When the complex formed by a gallium atom occupying an aluminum lattice site and a lithium atom occupying an aluminum lattice site (Ga_Al–Li_Al) in AlN (charge 0, spin 1, about Cs symmetry, nucleus: Al with 4 N at 1.87 to 1.92 Å, 1.92 Å from the atom with the most spin) is calculated with DD-PBE0 on HSE06 geometries, the quadrupole coupling constant CQ(²⁷Al) is 6.27 MHz and the spin density integrated over the atom's Voronoi cell is 0.000 electrons. When Ga on Al's site next to a vacancy of Al in alpha-Al2O3 [R-3c] (charge -2, spin 1/2, about C1 symmetry, nucleus: Al with 6 O at 1.83 to 1.96 Å, 1.86 Å from the atom with the most spin) is calculated with r2SCAN on HSE06 geometries, the quadrupole coupling constant CQ(²⁷Al) is -1.78 MHz and the spin density integrated over the atom's Voronoi cell is -0.007 electrons.